When C15 Cu2Mg is calculated with r2SCAN+rVV10, the longitudinal elastic wave velocity is 5.21 km s⁻¹, the shear wave velocity is 2.65 km s⁻¹ and the θD is 367 K. When Cu2Mg (Fd-3m) is measured, the Debye temperature is 336 K (C15, from elastic constants).
We ran r2SCAN+rVV10 with HSE06 band edges on the Hf(0001)–1L BiOBr interface (remark: this method failed a lab check: a barrier's change between two contacts, against spectra) and found that its Schottky barrier to the conduction band is -0.784 eV.